clean TiN(100) surface, surface Ti atom (bonded to 5 N, and to F of the adsorbate; 0.1 Å below the adsorbate-free surface's top heavy atom; one of 2 alike) beside intact adsorbed BF3, coverage 0.86 per nm²
functional: r2SCAN on r2SCAN+rVV10 geometries
Bader charge of Ti (ground state): 1.87 e
Bader charge of Ti (with the core hole, counting its charge): 1.50 e

pristine Cu2O(111), etch step HBr(g) → Br (on 1 Cu) + H (on 1 O) (HBr splitting its H-Br bond, starting over Cu and O), 1.24 nm² cell
functional: r2SCAN+rVV10
remark: the surface is metastable, as it has a lower form
highest occupied level of the slab (before the step, relative to vacuum): -5.20 eV
lowest unoccupied level of the slab (before the step, relative to vacuum): -4.31 eV
change in the cell's outward dipole (with the products adsorbed, from the surface before the step): -0.05 e Å

reaction (Cp)* → cyclo[CCHCHCHCH]* + H* on Si-terminated TiSi(210) (axes b < c < a)
functional: harmonic transition-state theory on r2SCAN+rVV10//rev-vdW-DF2
remark: the same calculation in rev-vdW-DF2 missed its lab check on barriers
log10 of the forward rate constant in s⁻¹ (200 °C): -1.5
log10 of the forward rate constant in s⁻¹ (300 °C): 1.0
log10 of the forward rate constant in s⁻¹ (400 °C): 2.7
log10 of the backward rate constant in s⁻¹ (300 °C, per site at unit coverages): 0.0

substitutional Zn at a top-layer Si site of the Si-terminated TaSi2(10-12) surface
functional: rev-vdW-DF2
remark: this method missed its lab check on pure metals
substitution energy (Zn taken from solid Zn, Si returned to solid Si): 1.06 eV
segregation energy (from the like site 4.2 Å deep, negative if this site is favored): 0.04 eV

Co(tmeda)Cl2 adsorbed on Co(0001), tmeda: tetramethylethylenediamine
functional: rev-vdW-DF2
remark: this method missed its lab check on binding energies; a bond is so stretched that an adsorbate may be little more than its pieces; some starts fell apart, so it may be short-lived
harmonic free energy of adsorption at 10 Pa (200 °C): -1.59 eV
harmonic free energy of adsorption at 10 Pa (300 °C): -1.28 eV
harmonic free energy of adsorption at 10 Pa (400 °C): -0.98 eV

reaction H2O + Si(OH)3(CH2Si(OH)3) → Si(OH)3(CH3) + Si(OH)4 in aqueous solution, undissociated molecules at 1 mol/L in pure water, no explicit solvent
functional: PBE0-D3(BJ)/SMD//B3LYP-D4
remark: checked against only a few measurements
Gibbs energy of reaction at 25 °C: -86.8 kJ/mol

gas-phase reaction Rh(cod)Cp → Rh(cod) + Cp, cod: 1,5-cyclooctadiene
functional: a collision-limit estimate on r2SCAN-D4//PBE0-D3(BJ) with Lindemann falloff
remark: not checked against measurements
log10 of an upper bound on the rate constant in s⁻¹ (300 °C, in 100 Pa of N2): -14.3

bare NiSi(010), in the setting Pnma, whose b is the shortest axis, reaction Ru(tmm)(CO)3 → Ru(tmm)(CO)2* + CO* (Ru(tmm)(CO)3 = tricarbonyl(trimethylenemethane)ruthenium) at a full inhibitor layer of aniline (bound by aniline → C6H6N* + H*; 2.7 per nm²), less one molecule per cell,, 1.13 nm² cell, gas at 10 Pa
functional: transition-state theory on optB88-vdW//r2SCAN+rVV10
remark: not checked against measurements; from a constrained structure, not a true saddle; other bonds change too; the slab has a lower form; the top may be a constrained point on the way into the layer; with estimated vibrations
Arrhenius activation energy of the reaction from the adsorbed state (250 °C): 0.88 eV
log10 of the rate constant of the reaction from the adsorbed state in s⁻¹ (250 °C): 2.8
log10 of the reverse rate constant in s⁻¹ (250 °C): 1.8
log10 of the forward rate per site in s⁻¹, ignoring the reverse reaction (250 °C): -2.1

acid attack by aqueous H3O⁺ that hydrolyzes the Si-N bond of the Si oxynitride model cluster Si(NHSiH3)(OSiH3)(OH)-NHSiH3, 3 further explicit waters, etchant at 1 mol/L, associative path
functional: LC-ωPBE-D3(BJ)/SMD//B3LYP-D4
remark: this method missed its lab check; ωB97M-V's Si-N barriers are far below those from measured etch rates
Gibbs energy barrier at 25 °C (largest rise from the reactants or any minimum reached first): 51.1 kJ/mol
log10 of the Eyring rate per bond in s⁻¹ (25 °C, 1 mol/L of etchant): 3.8

amorphous SiO2 with 4.1 OH per nm², MoCl5 adsorbed on a full inhibitor layer of pinacolborane (bound by HBpin + H* → BC6H12O2* + H2; 2.8 per nm²), 1.45 nm² cell
functional: rev-vdW-DF2//r2SCAN+rVV10
remark: not checked against measurements; one patch of a glass that a learned potential made; the reference layer relaxed to a lower form; the slab has a lower form
molecular adsorption energy (negative if bound): -0.59 eV

W on S's site in free-standing monolayer WS2 (2H) under 2% biaxial tension
functional: hybrid DFT (HSE06)
remark: such sites, shapes and spins missed their lab check
net spin moment (charge +1): 1 μB
net spin moment (charge 0): 2 μB
net spin moment (charge -1): 3 μB

ZnGaInO4 (P2/m), Se_O center, Ga and Zn ordered in rows, charge +3, spin 1/2, on the O site with 1 Ga and 3 In at a mean 2.15 Å, about C1 symmetry, nucleus: Ga with 4 O at 1.81 to 1.93 Å and 1 Se at 2.63 Å, 2.63 Å from the atom with the most spin
functional: hybrid DFT (HSE06)
remark: this charge is never the stable one; the isotropic part lacks core polarization
principal ⁶⁹Ga hyperfine value (smallest in size): -22.7 MHz
principal ⁶⁹Ga hyperfine value (middle in size): -30.4 MHz
principal ⁶⁹Ga hyperfine value (largest in size): -31.1 MHz

β-Ga2O3 (C2/m), Rh on Ga's site, on the 4i site with 6 O neighbours at a mean 2.00 Å
functional: r2SCAN with HSE06 band edges
remark: the carriers may be the host's own; a charge may not be stable
highest stable charge: 2 e

sellaite (MgF2), Mo_Mg center
functional: DD-RSH-CAM
emission width at 300 K (electron capture at charge +2): 0.94 eV

monoclinic HfO2, F_i–S_O complex, charge -1, on the O site with 3 Hf at 2.04 to 2.14 Å, atom: S with 4 Hf at 2.41 to 2.73 Å, 1 F at 2.61 Å and 9 O at 2.61 to 3.06 Å, part of the defect
functional: PBEsol ΔSCF on r2SCAN geometries
remark: such values missed their lab check, which had only other elements
core-level S 2p binding-energy shift (relative to S on O's site at charge 0): -0.29 eV

TiO2 (rutile), (101) film at -2% biaxial strain, space group P21/c, the ideal rutile cell's axes, single domain at 0 K and fixed strain
functional: r2SCAN+rVV10 with PBEsol's Born charges and ε∞
remark: this method missed its lab check; undoped rutile TiO2 comes out much too soft
permittivity between fields of ±1 MV/cm (normal to the film): 240
polarization induced by 1 MV/cm (normal to the film): 21.19 μC/cm²
energy density stored at 1 MV/cm (normal to the film): 9.60 J/cm³

Zn(NH3)3(H2O)3²⁺ (aq), distorted octahedral, singlet
functional: ωB97M-V/SMD//B3LYP-D4 with no outer waters
intrinsic atomic orbital charge on Zn: 1.54 e
mean intrinsic atomic orbital charge per ammonia ligand: 0.10 e
mean intrinsic atomic orbital charge per water ligand: 0.05 e
intrinsic atomic orbital charge on the most positive H: 0.426 e

gaseous GeMe3(iPr), name: isopropyltrimethylgermane
functional: ωB97X-D3(BJ)
zero-point energy: 5.562 eV

low-k organosilicate glass (SiCOH) with a 1:3 CH3:Si ratio (Si30C10O55H30 supercell), reaction Si-CH3 + H2O → Si-OH + CH4 of one molecule with one Si-CH3 bond, at one 1.83 Å bond picked as typical, with the attacked Si bonded to 3 O and 1 C, and the leaving C to 3 H and 1 Si at angles of 110°, 111° and 111° to the bond
functional: PBE0-D3(BJ) on r2SCAN+rVV10 geometries
remark: barely checked against measurements; the glass is a bond-switching model; probably about 0.2 eV too low, to judge by coupled cluster on molecules
transition-state energy (relative to the free gas and the empty glass): 1.81 eV
activation barrier (from the molecule's lowest state beside the bond): 2.25 eV

4H-SiC (P6_3mc), O_i–C_i complex, 4H polytype, charge +2, Cs symmetry, atom: the defect's O, with 1 C and 2 Si as neighbours
functional: DFT (r2SCAN)
remark: further local modes may be missing
on-site force constant (stiffest axis, with all other atoms held): 54.4 eV/Å²
on-site force constant (middle axis, with all other atoms held): 26.5 eV/Å²
on-site force constant (softest axis, with all other atoms held): 5.56 eV/Å²

HfSiO4 (I41/amd), Na migration by the interstitial mechanism, path: the lowest for long-range travel along one line, charge +1
functional: DFT (PBEsol)
remark: not checked against measurements
lowest principal value of the saddle's elastic dipole less the ground state's orientation average (positive if it expands the crystal): -1.6 eV
middle principal value of the saddle's elastic dipole less the ground state's orientation average (positive if it expands the crystal): 1.3 eV
highest principal value of the saddle's elastic dipole less the ground state's orientation average (positive if it expands the crystal): 2.1 eV

Al2Pd (Fm-3m)
functional: RPBE
remark: not checked against measurements
Fermi surface area summed over both spins: 38.0 Å⁻²
mean Fermi velocity: 11.1 ×10⁵ m/s
density of states at the Fermi level: 0.397 states/(eV atom)

the gas-phase dissociative ionization e⁻ + Nb(NtBu)(OH) → Nb(NtBu) + OH⁺ + 2 e⁻
functional: r2SCAN-D4//ωB97X-D3(BJ)
remark: not checked against measurements; a ground state's spin is unsure
thermochemical threshold energy at 0 K: 17.73 eV

AlCo (Pm-3m), free-standing [100] NW (diameter 0.55 nm), 6 atoms per repeat, as Al3Co3
functional: DFT (PBEsol)
remark: this method missed its lab check on elements' work functions
work function: 4.16 eV

activated complex in the gas-phase addition reaction between MoO2Br2 and HCHO that gives Mo(HCOO)(OH)Br2, triplet path, step 1 of 2
functional: ωB97X-D3(BJ)
H-C distance (bond that the reaction breaks): 1.10 Å
H-C Mayer bond order (bond that the reaction breaks): 0.92
H-O distance (bond that the reaction forms): 2.34 Å
H-O Mayer bond order (bond that the reaction forms): 0.00
C-O distance (bond that the reaction forms): 3.93 Å
C-O Mayer bond order (bond that the reaction forms): 0.00

O vacancy occupied by a single H atom in amorphous In-Ga-Zn-O (In:Ga:Zn = 2:3:1), charge -1, with H bonded to Ga at 1.71 Å, In at 2.01 Å, and 2.48 Å from the nearest O
functional: DFT (r2SCAN)
remark: a learned potential made the glass; this method's wavenumbers just missed their lab check
highest harmonic wavenumber of H: 1397 cm-1
Bader charge of H: -0.50 e

the reaction C2H5* → CH3* + CH2* on Al-terminated Al3Ti(110)
functional: harmonic transition-state theory on r2SCAN+rVV10//rev-vdW-DF2
remark: the same calculation in rev-vdW-DF2 missed its lab check on barriers
log10 of the forward rate constant in s⁻¹ (200 °C): -3.5
log10 of the forward rate constant in s⁻¹ (300 °C): -0.6
log10 of the forward rate constant in s⁻¹ (400 °C): 1.4
log10 of the backward rate constant in s⁻¹ (300 °C, per site at unit coverages): -1.2

reaction TaNI* + H* → TaN* + HI* on N-terminated ε-TaN(10-11)
functional: harmonic transition-state theory on rev-vdW-DF2
remark: this method missed its lab check on barriers; only an estimate, as no saddle converged
log10 of the forward rate constant in s⁻¹ (200 °C, per site at unit coverages): -15.9
log10 of the forward rate constant in s⁻¹ (300 °C, per site at unit coverages): -11.0
log10 of the forward rate constant in s⁻¹ (400 °C, per site at unit coverages): -7.5
log10 of the backward rate constant in s⁻¹ (300 °C, per site at unit coverages): 9.5

Al3Ir (P63/mmc), randomly placed Al vacancies, 6.2 per 100 lattice sites, or 8% of the Al sites
functional: DFT (PBEsol)
remark: the perfect host distorts too
density of states at the Fermi level: 0.19 states/(eV atom)

monoclinic (P21/c) HfO2 with Mo on 6.25% of the cation sites and compensating vacancies on 3.12% of the cation sites, stress-free, one quasi-random Hf29Mo2O64 cell
functional: DFT (PBEsol)
remark: not checked against measurements
mean optical permittivity: 5.20

polar orthorhombic Hf0.5Zr0.5O2 (space group 29) with cation-site Y at 6.25% and compensating O vacancies on 1.56% of the O sublattice, (001) film at +3% biaxial strain, one quasi-random Hf15Zr15Y2O63 cell
functional: DFT (PBEsol)
remark: not checked against measurements
mean static permittivity (at fixed strain): 28.6
static permittivity normal to the film (at fixed strain): 29.5
mean optical permittivity: 5.22
static permittivity along the long axis a (at fixed strain): 22.8
static permittivity along b (at fixed strain): 33.4
static permittivity along the polar axis c (at fixed strain): 29.5

gas-phase dissociative electron attachment e⁻ + ZnCl(OEt) → Zn(OEt)⁻ + Cl
functional: r2SCAN-D4//ωB97X-D3(BJ)
remark: not checked against measurements
thermochemical threshold energy at 0 K: 2.84 eV